We ran LAK on r2SCAN geometries on a Zn atom (neighbours O at 1.98, 1.99, 1.99 and 2.04 Å; nearest metal Zn at 2.71 Å; 2.05 Å from the defect) at an O vacancy (charge +2; the missing O was bonded to 4 Zn; nearest metals Zn at 1.7 Å, Zn at 2.1 Å, Zn at 2.9 Å, Zn at 2.9 Å and Zn at 3.0 Å) in amorphous In-Zn-O with In:Zn = 1:5 (remark: such values missed their lab check; a learned potential made the glass) and found that its ⁶⁷Zn quadrupolar coupling constant C_Q is -12.2 MHz and its quadrupole asymmetry parameter η is 0.66. When a C3≡Si• dangling bond near the SiO<sub>2</sub>/4H-SiC(1-100) interface (4H-SiC side, 0.3 Å from interface no. 1) is calculated with hybrid DFT (HSE06) (remark: one site in one model), the net spin moment, q = 0 is 1 Bohr magnetons, the nearest-neighbor distance of the Si atom, to C, charge state 0 is 1.883 angstrom, the IAO partial charge on Si (charge state 0) is 0.78 e and the max. Hirshfeld spin per atom (Si, q = 0) is 0.58 Bohr magnetons. We ran HSE06-D3(BJ)//r2SCAN+rVV10 on the reaction O-H* + HfCp(NMe2)3 → O-Hf(C5H5)(NMe2)2* + HNMe2 (HfCp(NMe2)3 = (cyclopentadienyl)tris(dimethylamido)hafnium) at a full inhibitor layer of benzotriazole (bound by benzotriazole + OH* → C6H4N3* + H2O; 2.1 per nm²) on non-crystalline SiO<sub>2</sub> with 4.1 surface OH groups per square nanometer (1.45 nm² of surface per supercell) (remark: not checked against measurements; one patch of a glass that a learned potential made; the slab has a lower form) and found that its reaction energy from the separated reactants to the adsorbed products is -1.74 eV and its reaction energy from the separated reactants to the separated products is -1.47 eV. We ran r2SCAN ΔSCF on r2SCAN+rVV10 geometries on a surface Zr atom (bonded to 6 O, and to O of the adsorbate; 1.8 Å below the adsorbate-free surface's top heavy atom) beside reacted H2O2 (split into HO2 (on Zr) and H (on O)) on hydroxylated monoclinic ZrO2(-111), with 4.5 bridging OH per nm² (coverage 0.75 per nm²) (remark: its lab check passed, but had no case like this; other products may be lower; less sure for a transition metal in a compound) and found that its Zr 3d5/2 BE shift from the substrate signal is -0.01 eV, its initial-state part of BE(Zr 3d5/2) − BE(substrate Zr 3d5/2) is -0.08 eV and its final-state relaxation term in BE(Zr 3d5/2) − BE(substrate Zr 3d5/2) is 0.07 eV. We ran RPBE//r2SCAN+rVV10 on the etch step (*Si)2(*SiH)SiCl + HF(g) → (*Si)2SiClF + *SiH2 (HF breaking the Si-Si dimer bond) on Si(100)(2×1) with two H atoms per dimer (one on each Si) (simulation box with 1.18 nm² in-plane area) (remark: r2SCAN+rVV10 missed its lab check on barriers) and found that its energy barrier from the adsorbed reactants to the transition state is 1.74 eV, its E<sub>TS</sub> (relative to separated reactants) is 1.73 eV and its reverse barrier is 2.36 eV. When the removal of one surface atom as H2O(g) on rearranged form of amorphous InGaZnO4 with OH, after adsorbing 0.9 HF per nm² (1.16 nm² cell) is calculated with HSE06//r2SCAN+rVV10 (remark: not checked against measurements; an upper bound; one patch of a glass that a learned potential made), the minimum removal energy over the sites sampled, any ligands coming from the surface is 1.58 eV. When H<sub>3</sub>PO<sub>4</sub>-mediated B–O bond scission in the B<sub>2</sub>O<sub>3</sub> model cluster B(OH)<sub>2</sub>-OB(OH)<sub>2</sub> in water (3 additional explicit water molecules, 1 M etchant, associative mechanism) is calculated with LC-ωPBE-D3(BJ)/SMD//B3LYP-D4 (remark: this method missed its lab check), the relative Gibbs energy of the pre-reactive complex (25 °C, separated reactants as zero) is 28.1 kJ mol⁻¹, the ΔG of TS1 for B-O bond formation at 25 °C with respect to the separate reactants is 44.4 kJ mol⁻¹, the ΔG(INT1, adduct) at 25 °C relative to separated reactants is 38.1 kJ mol⁻¹, the ΔG(separated reactants → adduct Int2) at 25 °C is 44.6 kJ mol⁻¹, the free energy of the third transition state (B-O bond breaking) with respect to the isolated reactants at 25 °C is 49.2 kJ mol⁻¹ and the ΔG(separated reactants → product complex) at 25 °C is 18.9 kJ mol⁻¹. We ran r2SCAN-D4//ωB97X-D3(BJ) on the reactant complex of the gas-phase ligand exchange Si(CH3)3(N(CH3)2) + SiH2Cl2 → SiCl(CH3)2(N(CH3)2) + SiH2ClCH3 (2S+1 = 1) (remark: not checked against measurements) and found that its ΔH(298 K) relative to separated reactants is -17.5 kJ mol⁻¹. We ran r2SCAN on r2SCAN+rVV10 geometries on Gd_Ga at the 180° domain wall parallel to (10-10) in hexagonal wurtzite GaN (zigzag inversion domain boundary (IDB*), charge state q = 0, one defect per 99 Å² of wall, planar wall motion) (remark: not checked against measurements) and found that its domain-wall step barrier through the defect, easier direction is 3.389 eV, its energy barrier for the domain wall to step through the defect in the harder direction is 3.598 eV, its E<sub>a</sub> for domain-wall motion past the defect (overall, easy direction) is 3.530 eV, its E<sub>a</sub> for domain-wall motion past the defect (overall, hard direction) is 3.598 eV and its barrier to domain-wall motion in the defect-free reference, same wall area is 3.418 eV. When a MoS<sub>2</sub>–WS<sub>2</sub> bilayer stacked AbA–BaB with the upper WS<sub>2</sub> layer rotated in plane by 180° (sites lettered from the bottom, anions in capitals, strained to a common lattice, in an applied vertical field D/ε0, positive upward, atoms held fixed, steps are vacuum above minus below, without the applied field's own drop) is calculated with rev-vdW-DF2 (remark: not checked against measurements), the dipole potential step at E<sub>ext</sub> = 2 V/nm is 2115.4 mV. We ran HSE06 on r2SCAN+rVV10 geometries on La–Ge co-doped polar o-phase ZrO<sub>2</sub> (Pca2_1) with La on 6.25% and Ge on 3.12% of cation sites, compensated by vacancies on 1.56% of O sites (fully relaxed, one Zr<sub>29</sub>La<sub>2</sub>GeO<sub>63</sub> SQS, lowest unconstrained polarization switching pathway found for 32 f.u.) and found that its calculated band gap (at the transition state) is 5.28 eV. We ran hybrid DFT (HSE06) on the tetragonal polymorph of ZrO<sub>2</sub> (P42/nmc) with 6.25% of its cation sites taken by Ga and 6.25% by Nb (fully relaxed, single Zr<sub>28</sub>Ga<sub>2</sub>Nb<sub>2</sub>O<sub>64</sub> SQS) (remark: not checked against measurements; the tetragonal cell is distorted, and is tetragonal only on average) and found that its calculated band gap (counting any defect levels) is 4.91 eV. We ran DFT (r2SCAN) on a H interstitial in gallium mononitride (GaN) (charge -1, C3v symmetry, local vibrational mode: the 2nd highest of 2) and found that its H→D isotope shift of the defect's harmonic vibrational frequency is -333.4 1/cm and its ν(H)/ν(D) (harmonic, H → D at the defect) is 1.361. When wurtzite Al0.67Sc0.33N with Y on 8.33% of the cation sites ((0001) film at -1% biaxial strain, one quasi-random Al28Sc16Y4N48 cell) is calculated with DFT-PBEsol (remark: not checked against measurements), the static dielectric constant perpendicular to c at fixed strain is 10.59 and the c-axis static dielectric constant, strain-clamped is 14.24. When AlBr<sub>3</sub>* dissociation to AlBr<sub>2</sub>* + Br* on the Al<sub>3</sub>Sc(111) surface exposing both Al and Sc is calculated with optB88-vdW//rev-vdW-DF2 (remark: the same calculation in rev-vdW-DF2 missed its lab check), the activation energy (E<sub>a</sub>) relative to the adsorbed reactant state is 0.10 eV and the apparent activation energy relative to the gas-phase reactant is -1.98 eV. When CO adsorbed on Ru(0001), with a quarter layer of O in hcp hollows (2×2) (coverage 0.99 per nm², intact) is calculated with RPA@PBEsol//r2SCAN+rVV10 (remark: not checked against measurements), the adsorption energy E<sub>ads</sub> (negative = exothermic) is -1.49 eV. We ran r2SCAN+rVV10 on one Mo atom on free-standing monolayer 1H-MoTe2 with one Mo vacancy (TS for passing through the sheet) and found that its perpendicular distance from the mid-plane of the sheet is 2.13 angstrom, its Bader partial charge of molybdenum is 0.67 e, its Hirshfeld atomic spin moment, Mo is 2.85 Bohr magnetons, its net spin moment is 2 Bohr magnetons, its minimum Mo–Te distance is 2.58 angstrom and its ΔE<sub>def</sub>(sheet) is 1.32 eV. We ran binary-encounter-Bethe (BEB) theory on Hartree-Fock orbitals with an ωB97M-V threshold on gaseous MoCl2(OMe) (name: dichloro(methoxo)molybdenum) (remark: not checked against measurements; Hartree-Fock's electronic state may differ from DFT's) and found that its electron-impact ionization rate constant (Maxwellian EEDF, T<sub>e</sub> = 2 eV) is 2.7e-16 m³/s, its electron-impact ionization rate constant (Maxwellian EEDF, T<sub>e</sub> = 3 eV) is 2.4e-15 m³/s, its electron-impact ionization rate constant (Maxwellian EEDF, T<sub>e</sub> = 5 eV) is 1.7e-14 m³/s and its electron-impact ionization rate constant (Maxwellian EEDF, T<sub>e</sub> = 10 eV) is 9.4e-14 m³/s. When Hf-site Be in monoclinic hafnium(IV) oxide (space group P2<sub>1</sub>/c) (charge state -2) is calculated with DFT (r2SCAN) (remark: such values missed their lab check, which had only other elements; the frozen core may make Hf's shifts 10 to 20% too large), the initial-state Hf 4f core-level binding energy shift relative to the pristine crystal for an atom 3.8 Å from the defect center is -0.56 eV. When the aqueous cleavage of the Si-H bond of Si(OSiH3)2(SiH3)-H (a cluster model of silicon's native oxide) by F⁻ (3 additional explicit water molecules, 1 M etchant, associative mechanism) is calculated with ωB97M-V/C-PCM//B3LYP-D4 (remark: this method missed its lab check), the relative Gibbs energy of the pre-reactive complex (25 °C, separated reactants as zero) is 30.1 kJ mol⁻¹, the Gibbs energy of the addition intermediate at 25 °C measured from the isolated reactants is 15.0 kJ mol⁻¹, the ΔG(TS2, Si–H cleavage + H transfer) vs. separated reactants at 25 °C is 73.3 kJ mol⁻¹ and the ΔG(separated reactants → product complex) at 25 °C is -73.6 kJ mol⁻¹. We ran RPBE//rev-vdW-DF2 on cyclo[CH<sub>2</sub>CH<sub>2</sub>CH<sub>2</sub>CH<sub>2</sub>CHCH] adsorbate on the Ru/Si-terminated (110) facet of RuSi (CsCl type) (remark: the same calculation in rev-vdW-DF2 missed its lab check) and found that its E<sub>ads</sub> (negative if bound) is 0.31 eV and its formation energy relative to CH<sub>4</sub>(g) and H<sub>2</sub>(g) is 6.33 eV. When the reactant complex of the gas-phase ligand exchange CuI + SiH3N(CH3)2 → Cu(N(CH3)2) + SiH3I (2S+1 = 1) is calculated with ωB97X-D3(BJ), the copper–iodine distance for the bond that the reaction cleaves is 2.38 angstrom, the bond order (Mayer) of the Cu–I bond broken on going from reactants to products is 1.08, the silicon–nitrogen distance for the bond that the reaction cleaves is 1.78 angstrom, the bond order (Mayer) of the Si–N bond broken on going from reactants to products is 0.89, the d(Cu–N) for the bond formed by the reaction is 1.97 angstrom and the Mayer bond order for the copper–nitrogen bond established in the course of the reaction is 0.45. We ran transition-state theory on r2SCAN+rVV10 on the reaction SiH3(NiPr2) → SiH3* + NiPr2* (SiH3(NiPr2) = (diisopropylamino)silane) at a full inhibitor layer of aniline (bound by aniline → C6H6N* + ½ H2; 2.6 per nm²) on clean Mo(110) (cell footprint 1.54 nm², gas pressure set to 10 Pa) (remark: not checked against measurements; from a constrained structure, not a true saddle; the inhibitors move aside, over an unknown barrier; with estimated vibrations) and found that its base-10 logarithm of the Arrhenius A factor for reaction from the adsorbed precursor state in s⁻¹ at 250 °C is 12.0 and its log10 of the forward rate constant from the adsorbed state (s⁻¹) at 250 °C is -32.5. When the gas-phase dissociative ionization e⁻ + GeCl2(NH2) → GeCl(NH2) + Cl⁺ + 2 e⁻ is calculated with B2GP-PLYP-D3(BJ)//ωB97X-D3(BJ) (remark: not checked against measurements), the thermodynamic threshold (T = 0 K) is 14.79 eV. We ran r2SCAN+rVV10//rev-vdW-DF2 on loss of one Br atom from adsorbed SiBrCH3 to the surface, forming SiCH3* and Br*, on Si-terminated TaSi2(10-12) (remark: the same calculation in rev-vdW-DF2 missed its lab check) and found that its activation energy (E<sub>a</sub>) relative to the adsorbed reactant state is 0.18 eV. We ran r2SCAN+rVV10 on one Ta atom on free-standing monolayer 1H-MoS2 with O in place of one S of the upper face (remark: this method missed its lab check) and found that its transition-state energy relative to the isolated atom, for passage through the sheet is -2.03 eV, its energy change on moving one Ta atom from the bulk to the transition state for crossing the sheet is 6.28 eV and its energy relative to an adatom on the pristine sheet at the transition state for passing through is 1.09 eV. We ran ωB97M-V//PBE0-D3(BJ) on the gas-phase reaction Fe(dmap)2 + H2O → Fe(OH)(dmap) + Hdmap (dmap: 1-dimethylamino-2-propoxo) (remark: not checked against measurements; the saddle lies below the separated products; a ground state's spin is unsure; the reactants first form a complex; the barrier from the reactants' complex may be much higher) and found that its ΔH^‡ at 298 K for one step, referenced to isolated reactants is -31.6 kJ mol⁻¹, its ΔG‡ (298 K, 1 bar), one step, relative to separated reactants is 16 kJ mol⁻¹, its ΔG‡ (500 K, 1 bar), one step, relative to separated reactants is 48 kJ mol⁻¹ and its ΔG‡ (700 K, 1 bar), one step, relative to separated reactants is 80 kJ mol⁻¹. When an O atom (bonded to 2 In and 2 Zn; 2.47 Å from the defect) (the lower in coupling of 2 such) at interstitial H (charge -1; as H on metal; nearest metals Zn at 1.7 Å, Zn at 1.8 Å, In at 2.8 Å, Zn at 2.9 Å and Zn at 3.1 Å) in amorphous In-Zn-O with In:Zn = 1:1 is calculated with DFT (r2SCAN) (remark: such values missed their lab check; a learned potential made the glass; usually not the lowest form at this charge), the oxygen-17 quadrupolar coupling C_Q is 1.48 MHz and the quadrupole asymmetry parameter η is 0.80. When gaseous MoCl5(NMe3)⁻ (triplet, anion of: pentachloro(trimethylamine)molybdenum) is calculated with PBE0-D3(BJ)//ωB97X-D3(BJ) (remark: the singlet is spin-contaminated, so the true gap is probably about twice this), the singlet energy relative to the triplet (without ZPE) is 0.36 eV. We ran PBEsol on r2SCAN+rVV10 geometries on rutile TiO<sub>2</sub> codoped with 1 Al_Ti and 1 Ta_Ti per 8 f.u. (most stable configuration found, (001)-oriented film, +2% in-plane biaxial strain, Cm symmetry, axes of the ideal rutile cell, a ≤ b) (remark: not checked against measurements) and found that its site-averaged aa component of the Ta Born effective charge tensor is 6.76 e, its avg. Ta Born effective charge (BEC, bb component) is 6.76 e, its average Born effective charge of Ta along the c axis is 8.61 e, its site-averaged aa component of the O Born effective charge tensor is -2.74 e, its avg. O Born effective charge (BEC, bb component) is -2.74 e and its average Born effective charge of O along the c axis is -3.40 e. When cyclo[C(CH<sub>2</sub>CH<sub>3</sub>)(SiCl<sub>2</sub>)CHCHCHCH]* → EtCp* + SiCl<sub>2</sub>* on Ni/Si-terminated NiSi(111) is calculated with optB88-vdW//rev-vdW-DF2 (remark: not checked against measurements), the reaction energy E<sub>rxn</sub>, non-interacting separate adsorbates is -0.57 eV. We ran ωB97M-V/C-PCM//B3LYP-D4 on the aqueous cleavage of the Si-N bond of Si(SiH3)(NH2)2-NHSiH3 (a cluster model of silicon-rich nitride) by H3PO4 (3 additional explicit water molecules, 1 M etchant, associative mechanism) (remark: this method missed its lab check; no saddle was found, so a constrained structure stands in for it) and found that its G(TS1) − G(separated reactants) for Si–O bond formation with H transfer at 25 °C is 28.1 kJ mol⁻¹ and its fourth transition-state free energy with respect to infinitely separated reactants (silicon–nitrogen bond cleavage, 25 °C) is -13.5 kJ mol⁻¹.